PdAu2Sn3 (R-3c, No. 167), Ni_Pd, on 1 of 4 sublattice sites; DFT-PBEsol; electronic DOS in a window of about ±0.4 eV centered on the Fermi energy: 0.387 states/eV per atom
Sc2ZnGa (P4/mmm), Pb substituting for Ga, 1 in 8; r2SCAN+SOC; electronic DOS in a window of about ±0.4 eV centered on the Fermi energy: 0.571 states/eV per atom
Ti5Ge3 (P63/mcm, No. 193), Al_Ge, on 1 of 12 sublattice sites; DFT-HSE06; electronic DOS in a window of about ±0.4 eV centered on the Fermi energy: 0.430 states/eV per atom
La2RuIrP2O2 (P-4m2, No. 115), neutral V_P, 32-site supercell; DFT-PBEsol; electronic DOS in a window of about ±0.4 eV centered on the Fermi energy: 0.212 states/eV per atom
NbPd14Zn (P4/mmm, No. 123), neutral V_Pd (site 3 of 5), 32-site supercell; DFT-PBEsol; electronic DOS in a window of about ±0.4 eV centered on the Fermi energy: 1.029 states/eV per atom
MnAu4Ag (P4/mmm, No. 123); AM05 (remark: not the ground state); electronic DOS in a window of about ±0.4 eV centered on the Fermi energy: 0.359 states/eV per atom; spin polarization near the Fermi level: -24.46 %; largest atomic spin magnetic moment: 3.986 Bohr magnetons
MgCu8In3 (P3m1), Pb substituting for In (next to 12 Cu, 3 In and 1 Mg), 1 in 9; HISS; electronic DOS in a window of about ±0.4 eV centered on the Fermi energy: 0.169 states/eV per atom
MgLa2Zn4Si3 (P-4m2), Ni substituting for Zn (site 3 of 3), 25% Ni; LDA+SOC; electronic DOS in a window of about ±0.4 eV centered on the Fermi energy: 0.378 states/eV per atom
Ta5Ru6Pt (Immm); HLE17; electronic DOS in a window of about ±0.4 eV centered on the Fermi energy: 0.736 states/eV per atom
LaPt3Sn (P2, No. 3); DFT-HSE06; electronic DOS in a window of about ±0.4 eV centered on the Fermi energy: 0.343 states/eV per atom
Zr8N2O3 (C2/m, No. 12); DFT-HSE06; electronic DOS in a window of about ±0.4 eV centered on the Fermi energy: 0.279 states/eV per atom
Zr4Ta2C5 (C2/m), Ge substituting for C (site 2 of 3), 1 in 15; DFT-r2SCAN; electronic DOS in a window of about ±0.4 eV centered on the Fermi energy: 0.289 states/eV per atom
TaNbCo3Al3 (P4mm, No. 99), neutral Ta_Nb, 32-site supercell; DFT-r2SCAN; electronic DOS in a window of about ±0.4 eV centered on the Fermi energy: 0.605 states/eV per atom; spin polarization near the Fermi level: -7.38 %; total spin magnetic moment of the cell: 13.85 Bohr magnetons; largest atomic spin magnetic moment: 1.426 Bohr magnetons
CoNi6Cu (P4/mmm), Zn substituting for Ni (next to 4 Co and 8 Ni), 1 in 24; r2SCAN+rVV10; electronic DOS in a window of about ±0.4 eV centered on the Fermi energy: 0.974 states/eV per atom; spin polarization near the Fermi level: -68.83 %; total spin magnetic moment of the cell: 22.36 Bohr magnetons; largest atomic spin magnetic moment: 2.062 Bohr magnetons
Ca5Mg (P4/mmm, No. 123), neutral V_Mg, 24-site supercell; DFT-PBEsol; electronic DOS in a window of about ±0.4 eV centered on the Fermi energy: 1.163 states/eV per atom
SrAuF4 (I4/mcm, No. 140), neutral V_Sr, 24-site supercell; DFT-PBEsol; electronic DOS in a window of about ±0.4 eV centered on the Fermi energy: 0.449 states/eV per atom
Ag2TcBr6, Zn_Ag in a sheet, on 1 of 8 sublattice sites; MS-B86bl; electronic DOS in a window of about ±0.4 eV centered on the Fermi energy: 0.816 states/eV per atom
inverse Heusler CrFe2Ga; DFT-r2SCAN; electronic DOS in a window of about ±0.4 eV centered on the Fermi energy: 0.839 states/eV per atom; spin polarization near the Fermi level: 22.21 %; largest atomic spin magnetic moment: 2.764 Bohr magnetons
Mn2FePdNi8 (Amm2, No. 38), neutral V_Ni (site 4 of 5), 24-site supercell; r2SCAN+rVV10; electronic DOS in a window of about ±0.4 eV centered on the Fermi energy: 0.619 states/eV per atom; spin polarization near the Fermi level: -45.90 %; total spin magnetic moment of the cell: 31.85 Bohr magnetons; largest atomic spin magnetic moment: 3.763 Bohr magnetons
delta′-NbN (P63/mmc, No. 194), Sn_Nb, on 1 of 18 sublattice sites; BEEF-vdW; electronic DOS in a window of about ±0.4 eV centered on the Fermi energy: 0.254 states/eV per atom
Ti5Si3 (P63/mcm, No. 193), Pt_Si, on 1 of 12 sublattice sites; AM05; electronic DOS in a window of about ±0.4 eV centered on the Fermi energy: 0.801 states/eV per atom
IrO2 (P42/mnm), Zn substituting for Ir, 1 in 8; r2SCAN+rVV10; electronic DOS in a window of about ±0.4 eV centered on the Fermi energy: 0.469 states/eV per atom
LuCo3B2 (P6/mmm, No. 191), Y_Lu, on 1 of 6 sublattice sites; r2SCAN+SOC; electronic DOS in a window of about ±0.4 eV centered on the Fermi energy: 0.559 states/eV per atom
La14AlSn (P4/mmm, No. 123), neutral He_i, 32-site supercell; rMS-RPBEl; electronic DOS in a window of about ±0.4 eV centered on the Fermi energy: 1.272 states/eV per atom
Ta3VPt4 (Fmm2, No. 42); DFT-HSE06; electronic DOS in a window of about ±0.4 eV centered on the Fermi energy: 0.395 states/eV per atom; spin polarization near the Fermi level: -31.46 %; largest atomic spin magnetic moment: 1.757 Bohr magnetons; alloy formation enthalpy from the Pmma parent compounds VPt and TaPt: -99.68 meV per atom
Sc4STe5 (P-1, No. 2), As_Te (site 1 of 3), on 1 of 15 sublattice sites; DFT-r2SCAN; electronic DOS in a window of about ±0.4 eV centered on the Fermi energy: 0.251 states/eV per atom
AgCuZn2 (I-4m2), neutral Zn vacancy (site 2 of 2), 36-atom cell; r2SCAN+D4; electronic DOS in a window of about ±0.4 eV centered on the Fermi energy: 0.239 states/eV per atom
YNi3Cu2 (P6/mmm), Au substituting for Cu, 1 in 12; DFT-PBEsol; electronic DOS in a window of about ±0.4 eV centered on the Fermi energy: 0.800 states/eV per atom
Mg2IrAl3 (R-3m); DFT-PBEsol; electronic DOS in a window of about ±0.4 eV centered on the Fermi energy: 0.376 states/eV per atom
Hf5Zr3C8 (P3m1, No. 156), W_Zr (site 2 of 3), on 1 of 9 sublattice sites; DFT-r2SCAN; electronic DOS in a window of about ±0.4 eV centered on the Fermi energy: 0.260 states/eV per atom
VMoPt14 (P4/mmm), neutral Pt vacancy (site 4 of 5), 32-atom cell; DFT-HSE06 (remark: doubtful: the cells may be in different spin or electronic states, so their differences needn't come from the stated change); electronic DOS in a window of about ±0.4 eV centered on the Fermi energy: 0.689 states/eV per atom; spin polarization near the Fermi level: 5.98 %; total spin magnetic moment of the cell: 2.969 Bohr magnetons
Ga2AlN2As (Imm2, No. 44), In_Al, on 1 of 5 sublattice sites; DFT (LDA); electronic DOS in a window of about ±0.4 eV centered on the Fermi energy: 0.102 states/eV per atom